When LaCrO4Cl (#12) is calculated with r2SCAN+U, the density is 3.79 g/cm^3 and the E_hull (compound itself excluded from the hull) is -21 meV/atom. We ran r2SCAN on Tl2CuBr4 (P4/mmm) and found that its shear modulus G is 7 GPa and its Young's modulus E is 19 GPa.